DFT results

formula & space group & system & functional & result \\
\hline
Pd₃Te₈ & R3̄, #148 & - & r²SCAN & compression modulus 65 GPa \\
HfGe & Pnma, #62 & - & r²SCAN & G-modulus 73 GPa; modulus of elasticity in tension 185 GPa \\
CdBeS₂ & Pna2₁, #33 & - & HSE06 & calculated band gap 3.63 eV \\
AgHg₂GaS₄ & I4̄2m, #121 & - & r²SCAN & V/N 23.7 A^3/atom \\
Nb₃Al₂ & P4/mbm, #127 & (1 0 0)-oriented surface & r²SCAN & surface energy per unit area 2.42 J/m² \\
MgInGaO4 & Imma & - & r²SCAN & G-modulus 66 GPa; modulus of elasticity in tension 175 GPa \\
Eu₃Ga₅ & Cmcm, #63 & - & r²SCAN & E_form -0.62 eV per atom \\
Ga₄GeS₄ & Pa3̄, #205 & (1 1 1)-oriented surface & r²SCAN & surface energy per unit area 0.64 J/m² \\
Zn2Mn3O8 & P63mc & - & PBEsol+DMFT at 600 K & magnetic-ion share of the DOS at whichever edge of that gap has the smaller share 36 % \\
Mg7Al22O40 & Cm & - & r²SCAN & V/N 9.4 A^3/atom \\
CaLaFeMoO₆ & Pc, #7 & - & r2SCAN+U & max. atomic moment 3.94 Bohr magnetons; magnetization 0.29 T; FM stabilisation energy against the most favourable competing order -102 meV per magnetic atom \\
MgSiF₆ & R3̄, #148 & - & r²SCAN & E_form -3.61 eV per atom \\